Computed values

Ti4AuGa3 (P4/mmm) / r2SCAN / near-Fermi-level density of states (DOS, window half-width ≈ 0.4 eV): 0.741 states/eV per atom
CoCuIn3 (P3m1), Al substituting for In (next to 3 Co and 3 Cu), 1 in 18 / r2SCAN / near-Fermi-level density of states (DOS, window half-width ≈ 0.4 eV): 0.396 states/eV per atom
Mn4Al13Si4 (I-4m2), Cu substituting for Mn, 1 in every 8 substituted / r2SCAN+rVV10 / near-Fermi-level density of states (DOS, window half-width ≈ 0.4 eV): 0.386 states/eV per atom / spin polarization P close to the Fermi level: 8.40 %
HfPt4Se10 (P-3m1), neutral H interstitial, 45-atom cell / HISS / near-Fermi-level density of states (DOS, window half-width ≈ 0.4 eV): 0.087 states/eV per atom
ZrIn2Ga (P4/mmm), neutral Ga vacancy, calculated in a cell of 32 atoms / HSE12 / near-Fermi-level density of states (DOS, window half-width ≈ 0.4 eV): 0.343 states/eV per atom
Pd5Au2Te (C2/m) / r2SCAN / near-Fermi-level density of states (DOS, window half-width ≈ 0.4 eV): 0.593 states/eV per atom
In5Se6 (C2/m), Cl substituting for Se (site 2 of 2), doped with 16.7% chlorine / HISS / near-Fermi-level density of states (DOS, window half-width ≈ 0.4 eV): 0.002 states/eV per atom
W2Ni5Pt (P-4m2), long dopant–dopant distance / HSE06 (remark: doubtful: the average over energy may be far from the value at the Fermi level itself, and can even change the other way) / near-Fermi-level density of states (DOS, window half-width ≈ 0.4 eV): 0.296 states/eV per atom
CaZn2AlSn (F222) / PBEsol (remark: doubtful: it relaxed to a cell whose proportions differ from the given one's by over 8%) / near-Fermi-level density of states (DOS, window half-width ≈ 0.4 eV): 0.264 states/eV per atom / energy relative to the composition-weighted average of CaZn2Al2 and CaZn2Sn2 in their I4/mmm forms: 2.110 meV/atom
BaPt2Au3 (P6/mmm) / HSE06 (remark: doubtful) / near-Fermi-level density of states (DOS, window half-width ≈ 0.4 eV): 0.249 states/eV per atom
Zr6NiGa2 (P-62m) / optB88-vdW / near-Fermi-level density of states (DOS, window half-width ≈ 0.4 eV): 1.101 states/eV per atom
K2AgCuF6 (I4/mmm), neutral interstitial He, calculated in a cell of 30 atoms / mTASK / near-Fermi-level density of states (DOS, window half-width ≈ 0.4 eV): 0.307 states/eV per atom
InB5P3As3 (Cm), neutral In-on-As antisite (next to 2 B), calculated in a cell of 36 atoms / PBEsol / near-Fermi-level density of states (DOS, window half-width ≈ 0.4 eV): 0.053 states/eV per atom
Ti3Ni3Ge2Si (P-62m), neutral Ge vacancy, 27-atom cell / HSE06 / near-Fermi-level density of states (DOS, window half-width ≈ 0.4 eV): 0.498 states/eV per atom
Sr5Al5Sn (P-6m2), neutral Sr vacancy (16-fold site), calculated in a cell of 44 atoms / HSE06 / near-Fermi-level density of states (DOS, window half-width ≈ 0.4 eV): 0.382 states/eV per atom
Ba2ScPd4Sb3 (P-4m2), Bi substituting for Sb (5-fold site), 6.67% Bi / r2SCAN / near-Fermi-level density of states (DOS, window half-width ≈ 0.4 eV): 0.533 states/eV per atom